crystal & space group & system & theory & remark & result \\
\hline
RuCp2 adsorbed on GaN(0001), with NH2 on three in four of the top Ga atoms and NH3 on the rest & - & adsorbed as the whole molecule, 0.95 per square nanometre & RPBE-D3//r2SCAN+rVV10 & not checked against measurements; the slab has an unscreened polarization field & adsorption energy (negative if bound) -0.52 eV \\
180° domain wall on (100) in polar orthorhombic (Pca21) Hf$_{0.5}$Zr$_{0.5}$O$_2$ & - & with the tetragonal pattern reversed and the polar layers shifted by half a cell, cations ordered in planes that alternate along c & r2SCAN+rVV10 & not checked against measurements & polarisation change across the wall, with oxygen remaining in its cation tetrahedron 107.8 μC cm⁻²; expansion normal to the domain wall -12 pm \\
amorphous oxide of In and Zn in the atomic ratio 1:3 & - & O atom (bonded to 1 In and 3 Zn; 3.40 Å from the defect) at an O vacancy holding two H (charge +2; as one H on metal and a hydroxyl; the missing O was bonded to 3 In and 1 Zn; nearest metals Zn at 2.1 Å, In at 2.1 Å, In at 2.2 Å, In at 2.7 Å and Zn at 2.8 Å) & r2SCAN meta-GGA & not checked against measurements; a learned potential made the glass; without the cell's charged background, about 0.2 eV higher per unit of positive charge; with the core hole its sign may differ & O 1s binding energy shift in the initial-state approximation, relative to the O mean in the pristine film 0.36 eV; change in the atom's initial-state O 1s binding energy on introducing the defect 0.17 eV \\
interstitial Ni in amorphous Si$_3$N$_4$ & - & charge q = +1, E$_F$ − E$_{VBM}$ = E$_g$/2, mean of the per-cell minimum-energy sites & r2SCAN+rVV10 on r2SCAN geometries & not checked against measurements; a learned potential made the glass; the guest binds to a flaw of the glass in some cells & solution energy relative to bulk Ni 1.26 eV; solution energy relative to a free Ni atom -3.58 eV \\
near-interface Si vacancy at SiO$_2$ on Si(001) (model 3) & - & site coordinated to 4 Si in the Si layer, 3.3 Å from interface 2, Fermi level at the top of the Si valence band, with respect to elemental Si & r2SCAN meta-GGA & one site in one model; a nearby site is lower; a lower state of another sort isn't counted; the defect moves or rebonds away from this site; not checked against measurements & formation energy (q = -2) 4.59 eV \\
Si DB (back bonds: 2 Ge, 1 O) near the HfO$_2$/SiO$_2$/Si$_{0.75}$Ge$_{0.25}$(001) interface (Si$_{0.75}$Ge$_{0.25}$ pseudomorphic to Si) & - & 0.4 Å into the Si0.75Ge0.25 from interface 4, the lower (001) face of Si0.75Ge0.25 against SiO2, total charge 0, reaction: Si• + H2 → Si-H + H & RPBE & one path at one site in one model; the released atom ends up bonded, not free; the same calculation in HSE06 missed its lab check & energy of the reaction-path starting point relative to the neutral dangling bond and H$_2$ at infinite separation 0.08 eV; energy at the top of the minimum-energy path relative to the unreacted neutral dangling bond and isolated H$_2$ 1.13 eV; reaction energy referenced to isolated reactants, with the products fully separated 1.10 eV \\
germanium-doped wurtzite AlN (12.5% of the cation sites) with 4.17% compensating cation vacancies & - & fully relaxed, single Al$_{40}$Ge$_6$N$_{48}$ SQS & r2SCAN+rVV10 & this method missed its lab check & ε$_∞$ perpendicular to c 4.35; out-of-plane optical dielectric constant (parallel to c) 4.52 \\
an interstitial N2 molecule in amorphous InGaZnO4 of low density (4.75 g/cm³) & - & at a site beside a void where it rests at charge 0 as an N2 molecule, with N bonded to no metal, and N bonded to Zn at 2.30 Å, Fermi level at the conduction band minimum, against N2 gas & r2SCAN meta-GGA & a learned potential made the glass; not checked against measurements; without dispersion; one site in one model & defect formation energy, q = 0 -0.28 eV \\
surface reaction BH(ads) → B(ads) + H(ads) on Ir(211) & - & - & optB88-vdW//rev-vdW-DF2 & not checked against measurements & ΔE$_r$ (each adsorbed species calculated separately) -0.36 eV \\
non-crystalline In–Ga–Zn oxide with [In]:[Ga]:[Zn] = 1:4:1 & - & O atom (of those within 4 Å) whose 1s level changes most at an O vacancy (charge 0) & r2SCAN meta-GGA & such values missed their lab check; a learned potential made the glass; some sites include a lasting rearrangement of the glass & ¹⁷O C_Q magnitude (mean of 8 sites) 4.89 MHz; lower end of the range of ¹⁷O C_Q magnitudes across 8 sites 2.61 MHz; maximum magnitude of the ¹⁷O quadrupolar coupling constant C_Q over 8 sites 7.12 MHz; 1σ spread in the magnitude of C_Q(¹⁷O) across 8 sites 1.40 MHz \\
Mo(110) with 3.6×10¹⁴ Cl/cm² on its terrace & - & etch step *MoCl + *Cl → MoCl2(g) (the Mo is an adatom, and takes Cl from the terrace), 1.12 nm^2 surface supercell & r2SCAN+rVV10 & - & ΔZPE‡ -0.02 eV \\
Nb$_7$As$_4$ & C2/m & r2SCAN-relaxed structure, b < c < a & PBEsol + Boltzmann transport with a constant relaxation time & the same calculation in r2SCAN missed its lab check on Hall coefficients for a constant mean free path; a component's sign depends on the scattering that is assumed & orientation-averaged normal Hall coefficient at 295 K (low field, negative for n-type conduction) -2.77 ×10⁻¹⁰ m³/C \\
NiYGe$_3$ & Cmmm & relaxed using the r2SCAN functional, a the shortest axis and b the longest & r2SCAN + spin-orbit coupling + Boltzmann transport with a constant relaxation time & the same calculation in r2SCAN missed its lab check on Hall coefficients for a constant mean free path; a component's sign depends on the scattering that is assumed; so anisotropic that a polycrystal's value can lie far from the mean & normal Hall coefficient at 295 K (low field along a, negative for n-type conduction) 1.76 ×10⁻¹⁰ m³/C; ordinary R$_H$ (B ∥ b, B → 0, 295 K) 2.50 ×10⁻¹⁰ m³/C; normal Hall coefficient at 295 K in a weak magnetic field parallel to c (negative for n-type conduction) 0.636 ×10⁻¹⁰ m³/C; orientation-averaged normal Hall coefficient at 295 K (low field, negative for n-type conduction) 1.63 ×10⁻¹⁰ m³/C \\
surface reaction Nb(CH$_3$O)$_4$_ads → Nb(CH$_3$O)$_3$_ads + CH$_3$O_ads on NbSi$_2$(10$\bar{1}$2), Si termination & - & - & r2SCAN+rVV10//rev-vdW-DF2 & this method puts whole depositions too far uphill & ΔE$_r$ (each adsorbed species calculated separately) -0.45 eV \\
diamond-cubic Ge & Fd-3m & P on Ge's site next to interstitial O, at the measured lattice, charge +1 & r2SCAN meta-GGA & such values missed their lab check; one k-point can split like atoms by about 0.3 eV & Ge 2p BE shift vs. defect-free bulk in the initial-state approximation (single atom 3.8 Å from the defect centre, higher-valued of 2 environments at this distance) 0.29 eV; initial-state ΔBE(Ge 2p) vs. defect-free crystal (single atom at r = 3.9 Å from defect center) 0.30 eV; Ge 2p binding energy shift from the defect-free crystal in the initial-state approximation, for one atom 4.0 Å from the defect centre (lower value of 2 site types at this distance) 0.15 eV; Ge 2p BE shift vs. defect-free bulk in the initial-state approximation (single atom 4.0 Å from the defect centre, higher-valued of 2 environments at this distance) 0.29 eV; initial-state contribution to the Ge 2p XPS binding-energy shift from the pristine crystal, averaged over 2 atoms 4.3 Å from the defect centre 0.23 eV; Ge 2p binding energy shift from the defect-free crystal in the initial-state approximation, for one atom 4.4 Å from the defect centre (lower value of 2 site types at this distance) 0.11 eV \\
hydroxylated α-Al2O3(0001), with 15.3 bridging OH per nm² & - & O atom (in a molecule with no bond to the surface; bonded to C; accepting 3 H bonds from O) of intact adsorbed hexafluoroacetylacetone (enol), coverage 0.73 per nm² & r2SCAN+rVV10 & at best metastable, as a reacted form is lower & O-C bond distance 1.24 angstrom; shortest H-bond length H···A (accepted from O) 1.65 angstrom; height along the surface normal, measured from the adsorbate-free slab's topmost heavy atom 2.7 angstrom \\
dissociation of adsorbed CH$_3$CH$_2$CH$_2$CH$_2$ into CH$_3$CH$_2$CH$_2$CH* and H* on Si-terminated Mo$_3$Si(110) & - & - & RPBE//rev-vdW-DF2 & not checked against measurements & ΔE$_r$ (each adsorbed species calculated separately) 0.86 eV \\
interstitially dissolved C at the 53° asymmetric (12 -10 -2 3)/(-4 -6 10 13) grain boundary of hcp Ru & - & position 90 in the MLIP stability order of 123 sites (most stable = 1), coverage of 0.77 solute atoms per nm² & r2SCAN + Landauer transport & this method missed its lab check on pure metals' clean boundaries & additional specific resistance due to the solute 0.022 fΩ m²; area-normalized resistance 0.808 fΩ m²; mean electron reflection probability for incidence from the (12 -10 -2 3) grain 52.6 %; mean electron reflection probability for incidence from the (-4 -6 10 13) grain 59.7 %; ballistic Landauer conductance per unit area 0.6948 ×10¹⁵ S/m² \\
the gas-phase dissociative electron attachment e⁻ + SeHBr → SeH⁻ + Br & - & - & ωB97M-V//ωB97X-D3(BJ) & not checked against measurements & thermochemical threshold E$_{th}$(0 K) -0.08 eV \\
AlCl₃ on fluorinated m-HfO₂(001) (7.6 bridging F/nm²) & - & molecular adsorption, coverage 0.95 nm⁻² & r2SCAN+rVV10 & one of several forms of this termination; the surface is metastable, as it has a lower form & min. d(Cl–Hf), adsorbate Cl to surface Hf 2.75 angstrom; min. d(Al–O), adsorbate Al to surface O 1.77 angstrom; largest Al-Cl bond length change, adsorbed minus free molecule 0.160 angstrom \\
hydrolytic splitting of the silicon–oxygen bond of Si(OH)$_3$-OH with water as solvent & - & associative mechanism, in pure water, 3 extra water molecules treated explicitly & ωB97M-V/C-PCM//B3LYP-D4 & this method missed its lab check; in ωB97M-V/SMD it lies below a neighboring minimum, so is no barrier from that side & ΔG of TS1 for Si-O bond formation at 25 °C with respect to the separate reactants 55.2 kJ mol⁻¹; Gibbs free energy of TS2 (2 H transfers) relative to the separated reactants at 25 °C 97.8 kJ mol⁻¹; free energy of the third transition state (2 hydrogen transfers) relative to the isolated reactants at 25 °C 97.9 kJ mol⁻¹ \\
β-Si3N4(0001) with 6.0 NH2 and 6.0 NH per nm² & - & surface N atom (bonded to 2 H and Si, and to Al of the adsorbate; donating an H bond to N; level with the adsorbate-free surface's top heavy atom; one of 2 alike) beside the adsorbed product of the step N-AlMeCl* + NH3 → N-AlCl(NH2)* + CH4 (earlier: AlMe2Cl monomer binds at N-H and loses Me as CH4), coverage 0.67 per nm² & HSE06 ΔSCF on r2SCAN+rVV10 geometries & its lab check passed, but had no case like this; the product may have lower forms & N 1s core ionization energy (relative to the vacuum level of the surface with no adsorbate, calibrated using one experimental peak) 402.71 eV; ΔBE(N 1s) vs. the substrate peak 2.28 eV \\
non-crystalline In–Ga–Zn oxide with [In]:[Ga]:[Zn] = 3:1:2 & - & O atom (neighbours Zn at 1.96 Å (which has 4 O), In at 2.04 Å (5 O), In at 2.10 Å (6 O); 2.44 Å from the defect) at interstitial H (charge 0; as H on metal; nearest metals Zn at 1.7 Å, In at 2.6 Å, In at 2.7 Å, Zn at 3.0 Å and Ga at 3.0 Å) & r2SCAN meta-GGA & a learned potential made the glass; the structure isn't a minimum in HSE06; this form is never the stable one in HSE06 & isotropic component of the ¹⁷O hyperfine tensor -55.3 MHz; principal value of A(¹⁷O) with the smallest magnitude -39.8 MHz; intermediate-magnitude principal value of the ¹⁷O hyperfine tensor -40.1 MHz; principal value of A(¹⁷O) with the largest magnitude -86.0 MHz \\
reaction Ti(Cp)* → Ti* + (Cp)* on Si-terminated TiSi(210) (axes b < c < a) & - & - & optB88-vdW//rev-vdW-DF2 & this method puts whole depositions too far uphill & ΔE$_r$ (each adsorbed species calculated separately) 1.48 eV \\
Au & Fm-3m & Ge on Au's site at the top of the slip by 1/6[11-2] on (111) & PBEsol on r2SCAN geometries & not checked against measurements & ΔE$_{seg}$ (site adjacent to the fault plane, nearest position, negative = segregation favored) -0.070 eV \\
C54 TiSi$_2$ & - & N$_{\mathrm{i}}$ center, at the lowest point of the migration energy curve & RPBE & a rival form or path lies close; not checked against measurements & Ω$_{rel}$ 8.8 Å³ \\
gaseous WHCl & - & name: chlorohydridotungsten & ωB97M-V//ωB97X-D3(BJ) & not checked against measurements & vertical ionization energy 8.37 eV; ionization energy (adiabatic) 8.17 eV; vertical electron affinity EA_v 0.92 eV; AEA 1.36 eV; VDE of the anion 1.94 eV \\
gas-phase reaction WCl5 + Si(OCH3)(OSiH3)3 → W(CH3O)Cl4 + SiCl(OSiH3)3 & - & second reactant: a molecular model of a methoxy group; surface modeled: silica & transition-state theory with Eckart tunneling on ωB97M-V//ωB97X-D3(BJ) & not checked against measurements; strong spin-orbit coupling is left out & log₁₀ of the second-order rate constant (cm³ molecule⁻¹ s⁻¹) in the infinite-pressure limit at 100 °C -20.7; log₁₀ of the second-order rate constant (cm³ molecule⁻¹ s⁻¹) in the infinite-pressure limit at 200 °C -20.0; log₁₀ of the second-order rate constant (cm³ molecule⁻¹ s⁻¹) in the infinite-pressure limit at 300 °C -19.5; log₁₀ of the second-order rate constant (cm³ molecule⁻¹ s⁻¹) in the infinite-pressure limit at 400 °C -19.1 \\
Si(NHSiH$_3$)$_2$F-NHSiH$_3$ + HCl reaction in water (Si–N bond breaking, silicon nitride cluster model) & - & 3 more waters included explicitly, 1 mol dm⁻³ etchant with its components already associated, proceeds associatively & r2SCAN-D4/SMD//B3LYP-D4 & this method missed its lab check; the change with temperature is unreliable; ωB97M-V's Si-N barriers are far below those from measured etch rates & log10(k$_{Eyring}$/s⁻¹) per bond at 80 °C with 1 mol/L pre-associated etchant 0.2 \\
wurtzite GaN with B on 4.17% of the cation sites & - & (0001) film at +2% biaxial strain, one quasi-random Ga46B2N48 cell & r2SCAN+rVV10 & - & (Z*$_{11}$ + Z*$_{22}$)/2 of Ga, mean, with axis 3 along c 2.66 e; mean c-axis Born effective charge of Ga 2.78 e; (Z*$_{11}$ + Z*$_{22}$)/2 of B, mean, with axis 3 along c 2.45 e; mean c-axis Born effective charge of B 2.36 e; (Z*$_{11}$ + Z*$_{22}$)/2 of N, mean, with axis 3 along c -2.65 e; mean c-axis Born effective charge of N -2.76 e \\
thermal ALD of TiN on N/Ti-terminated TiN(100) from TiBr4, then H2, then NH3 & - & doses: 10 Pa for 2 s then 100 Pa for 10 s then 100 Pa for 10 s, with 5 s purges & a mean-field microkinetic model on rev-vdW-DF2 (worse than guessing on published processes) & this model missed its lab check; the model lacks some of a nitride's states, so a lack of growth may be false; whether it grows is reversed if a metal atom can join or leave the film with one halogen; no growth of TiN; that may be false, as this functional puts deposition too far uphill & net GPC (N, 400 °C) 0.0099 atoms/nm²; net GPC (Ti, 400 °C) 0.0099 atoms/nm² \\
dissociation of GaF$_2$(NH$_2$) into GaF(NH$_2$) and F in the gas phase & - & - & ωB97M-V//ωB97X-D3(BJ) & not checked against measurements & bond dissociation energy D_0 5.38 eV \\